First-principles data

We ran MACE-MPA-0 (machine-learned potential) on GaAlNAs (Pmn21) and found that its lowest optical phonon at the zone centre (negative if imaginary) is 81.66 cm⁻¹. We ran MACE-MPA-0 (machine-learned potential) on Sr3BaS4 (Cmmm) and found that its lowest optical phonon at the zone centre (negative if imaginary) is 72.58 cm⁻¹. When CuHg2GaTeSe2S (P1) is calculated with PET-OMat-S (machine-learned potential), the shear modulus (Hill average) is 18.76 GPa, the Young's modulus (Hill average) is 49.77 GPa, the highest zone-centre vibration of the computed cell is 270.4 cm⁻¹, the energy of mixing from CuHg2GaTe3S and CuHg2GaSe3S in the Cm structure is 7.532 meV/atom, the Poisson's ratio (Hill average) is 0.327 and the longitudinal speed of sound in a polycrystal is 3.327 km/s. We ran LDA on L12 Pt3Al (-3.6% biaxial strain in the (001) plane) and found that its volume is 14 Å³/atom.